SnTaV₂O₈ in Cmmm was studied in r2SCAN+U, where its electron occupation of the 5s subshell per tin atom equals 0.6, its occupied Sn 5s band center relative to the Fermi level equals -8.44 eV, its electron occupation of the 5p subshell per tin atom equals 0.8, its occupied Sn 5p band center relative to the Fermi level equals -6.12 eV, its electron occupation of the 5d subshell per tantalum atom equals 2.2 and its occupied Ta 5d band center relative to the Fermi level equals -5.88 eV. Cs₂Y₂US₆ in C2/m was studied in r2SCAN+rVV10, where its electron occupation of the 3p subshell per sulfur atom equals 4.8 and its occupied S 3p band centre relative to the VBM equals -2.65 eV. Co₂GeO₄ in R-3m was studied in r2SCAN+U, where its electron occupation of the 3d subshell per cobalt atom equals 7.2, its occupied Co 3d band centre relative to the VBM equals -2.75 eV, its electron occupation of the 4s subshell per germanium atom equals 0.6, its occupied Ge 4s band centre relative to the VBM equals -8.44 eV, its electron occupation of the 4p subshell per germanium atom equals 1.0 and its occupied Ge 4p band centre relative to the VBM equals -5.39 eV. NiGe₆₄ in R-3m was studied in r2SCAN meta-GGA, where its electron occupation of the 3d subshell per nickel atom equals 9.1, its occupied Ni 3d band centre relative to the VBM equals -1.51 eV, its electron occupation of the 4s subshell per germanium atom equals 1.3, its occupied Ge 4s band centre relative to the VBM equals -9.51 eV, its electron occupation of the 4p subshell per germanium atom equals 2.7 and its occupied Ge 4p band centre relative to the VBM equals -4.00 eV. Within r2SCAN+rVV10, Ba4AgGa in P4/mmm is found to have an electron occupation of the 5p subshell per barium atom of 6.0, an occupied Ba 5p band center relative to the Fermi level of -14.34 eV, an electron occupation of the 4d subshell per silver atom of 9.9, an occupied Ag 4d band center relative to the Fermi level of -4.79 eV, an electron occupation of the 4s subshell per gallium atom of 1.7 and an occupied Ga 4s band center relative to the Fermi level of -5.59 eV. LaZn₂PN₄ in I-42m was studied in r2SCAN meta-GGA, where its electron occupation of the 5d subshell per lanthanum atom equals 1.6, its occupied La 5d band centre relative to the VBM equals -3.58 eV, its electron occupation of the 4f subshell per lanthanum atom equals 0.2, its occupied La 4f band centre relative to the VBM equals -2.22 eV, its electron occupation of the 3d subshell per zinc atom equals 9.9 and its occupied Zn 3d band centre relative to the VBM equals -6.35 eV. BCT-ZnO was studied in r2SCAN meta-GGA, where its electron occupation of the 3d subshell per zinc atom equals 9.9, its occupied Zn 3d band centre relative to the VBM equals -4.69 eV, its electron occupation of the 2p subshell per oxygen atom equals 5.4 and its occupied O 2p band centre relative to the VBM equals -3.16 eV. Within r2SCAN meta-GGA, AgAu2Zn in Imm2 is found to have an electron occupation of the 4d subshell per silver atom of 9.9, an occupied Ag 4d band center relative to the Fermi level of -4.95 eV, an electron occupation of the 5d subshell per gold atom of 9.8, an occupied Au 5d band center relative to the Fermi level of -4.66 eV, an electron occupation of the 3d subshell per zinc atom of 10 and an occupied Zn 3d band center relative to the Fermi level of -7.75 eV. Hf₄CS₅ in C2/m was studied in r2SCAN meta-GGA, where its electron occupation of the 5d subshell per hafnium atom equals 2.8, its electron occupation of the 2p subshell per carbon atom equals 3.4, its occupied C 2p band center relative to the Fermi level equals -3.75 eV, its electron occupation of the 3p subshell per sulfur atom equals 4.6 and its occupied S 3p band center relative to the Fermi level equals -3.84 eV. AgAsS2 in P21/c was studied in r2SCAN+rVV10, where its electron occupation of the 4d subshell per silver atom equals 9.8, its occupied Ag 4d band centre relative to the VBM equals -3.69 eV, its electron occupation of the 4s subshell per arsenic atom equals 1.8, its occupied As 4s band centre relative to the VBM equals -10.89 eV, its electron occupation of the 4p subshell per arsenic atom equals 2.8 and its electron occupation of the 3p subshell per sulfur atom equals 4.5. CaHf₁₅O₃₁ in P1 was studied in r2SCAN meta-GGA, where its electron occupation of the 5d subshell per hafnium atom equals 1.7, its occupied Hf 5d band centre relative to the VBM equals -3.43 eV, its electron occupation of the 2p subshell per oxygen atom equals 5.0 and its occupied O 2p band centre relative to the VBM equals -2.40 eV. Within r2SCAN+U, BaV₂F₈ in C2/m is found to have an electron occupation of the 5p subshell per barium atom of 6.0, an occupied Ba 5p band centre relative to the VBM of -11.34 eV, an electron occupation of the 3d subshell per vanadium atom of 2.9, an occupied V 3d band centre relative to the VBM of -2.32 eV, an electron occupation of the 2p subshell per fluorine atom of 5.7 and an occupied F 2p band centre relative to the VBM of -4.54 eV. Within r2SCAN+rVV10, C₂₄H₃₄O₁₄ in P-1 is found to have an electron occupation of the 2p subshell per carbon atom of 2.6, an occupied C 2p band centre relative to the VBM of -4.97 eV, an electron occupation of the 1s subshell per hydrogen atom of 0.6, an occupied H 1s band centre relative to the VBM of -5.68 eV, an electron occupation of the 2p subshell per oxygen atom of 4.7 and an occupied O 2p band centre relative to the VBM of -4.41 eV. Tl₃InBr₄ in I4/mmm was studied in r2SCAN+rVV10, where its electron occupation of the 4p subshell per bromine atom equals 5.4 and its occupied Br 4p band centre relative to the VBM equals -2.84 eV. Within r2SCAN meta-GGA, Cu₅Au₂Ga₂ in P-1 is found to have an electron occupation of the 4p subshell per gallium atom of 2.7 and an occupied Ga 4p band center relative to the Fermi level of -4.11 eV. Within r2SCAN meta-GGA, Zr₅In₃S in P6₃/mcm is found to have an electron occupation of the 3p subshell per sulfur atom of 4.4 and an occupied S 3p band center relative to the Fermi level of -5.72 eV.